ferroelectric LiTaO3 (space group R3c), Cl on O's site by DD-RSH-CAM → r_min(Cl–Li), charge state q = +1 2.19 Å, Cl displacement from the ideal lattice site, charge state +1 0.39 Å, r_min(Cl–Li), charge state q = 0 2.19 Å, Cl displacement from the ideal lattice site, charge state 0 0.41 Å